We ran r2SCAN+U on SrV2O9P2 (space group #62) and found that its net spin moment is 0.29 μB/atom. We ran r2SCAN on Mg4Ag2Ga5 (space group P2/m) and found that its mean atoms-in-molecules (AIM) basin volume for Mg is 6.5 Å^3, its mean atoms-in-molecules (AIM) basin volume for Ag is 25.5 Å^3 and its mean atoms-in-molecules (AIM) basin volume for Ga is 24.7 Å^3.